First-principles data

* hydroxylated (101) face of α-cristobalite (SiO2) bearing 4.9 Q³ silanols per nm², etch step (*O)SiF3 + CHF3(g) → *OCHF2 + SiF4(g) (CHF3 breaking the last Si-O back bond; once the site has reacted with 2 HF), 1.63 nm² cell: transition-state theory on HSE06-D3(BJ)//r²SCAN+rVV10 (remark: r2SCAN+rVV10 missed its lab check on barriers) log₁₀ of the barrier-crossing rate (s⁻¹ per free site) from the gas phase at 25 °C and 1 Torr -42.7, log₁₀ of the barrier-crossing rate (s⁻¹ per free site) from the gas phase at 250 °C and 1 Torr -24.5, log₁₀ of the barrier-crossing rate (s⁻¹ per free site) from the gas phase at 600 °C and 1 Torr -14.6, log10(k/s⁻¹) for barrier crossing from the adsorbed state at 25 °C -36.5, log10(k/s⁻¹) for barrier crossing from the adsorbed state at 250 °C -16.6, log10(k/s⁻¹) for barrier crossing from the adsorbed state at 600 °C -6.0
* (2×1) phase of H-covered Si(001), reaction AsH3(g) + H* → AsH2* + H2(g) (exchange with a surface group; the two bonds swap partners) at a surface Ge atom next to Si, 2.36 nm² cell: transition-state theory on RPBE//r²SCAN+rVV10 (remark: not checked against measurements) log10 r (r in s⁻¹ per free site), from the gas phase at 1 Torr and 400 °C -11.2, log10 r (r in s⁻¹ per free site), from the gas phase at 1 Torr and 600 °C -7.8, log10 r (r in s⁻¹ per free site), from the gas phase at 1 Torr and 800 °C -5.7, log10 r (r in s⁻¹ per free site), from the gas phase at 1 Torr and 1000 °C -4.2
* hydrogen-passivated (2×1) reconstruction of the silicon (001) surface, outside the reaction site, reaction SiH3CH3(g) → SiH3* + CH3* (dissociative adsorption) at neighbouring atoms of two dimers in one row (bare Si and bare Si), 2.36 nm² cell: transition-state theory on rev-vdW-DF2//r²SCAN+rVV10 (remark: r2SCAN+rVV10 missed its lab check on barriers) log10 r (r in s⁻¹ per free site), from the gas phase at 1 Torr and 400 °C -3.0, log10 r (r in s⁻¹ per free site), from the gas phase at 1 Torr and 600 °C -1.9, log10 r (r in s⁻¹ per free site), from the gas phase at 1 Torr and 800 °C -1.2, log10 r (r in s⁻¹ per free site), from the gas phase at 1 Torr and 1000 °C -0.6, log10(k/s⁻¹) from the adsorbed state at 400 °C 4.1, log10(k/s⁻¹) from the adsorbed state at 600 °C 5.9
* unpassivated Ru(0001) surface, reaction SiCl4 → SiCl3* + Cl* (dissociative adsorption), 1.01 nm² cell: transition-state theory on RPBE//r²SCAN+rVV10 (remark: r2SCAN+rVV10 missed its lab check on barriers) log10 r (r in s⁻¹ per free site), from the gas phase at 1 Torr and 200 °C -11.3, log10 r (r in s⁻¹ per free site), from the gas phase at 1 Torr and 300 °C -9.0, log10 r (r in s⁻¹ per free site), from the gas phase at 1 Torr and 400 °C -7.3
* Ge(100)-(2×1) passivated with one Cl per dimer atom (two per dimer), etch step (*Ge)2GeCl2 + HCl(g) → (*Ge)GeCl3 + *GeH (HCl breaking the Ge-Ge back bond; once the site has reacted with 1 Cl2), 1.28 nm² cell: transition-state theory on RPBE//r²SCAN+rVV10 (remark: r2SCAN+rVV10 missed its lab check on barriers; a lower path may exist; includes the strain of a crowded layer) log10 r (r in s⁻¹ per free site) from the gas phase at 1 Torr, 25 °C -17.0, log10 r (r in s⁻¹ per free site) from the gas phase at 1 Torr, 250 °C -8.2, log10 r (r in s⁻¹ per free site) from the gas phase at 1 Torr, 600 °C -3.5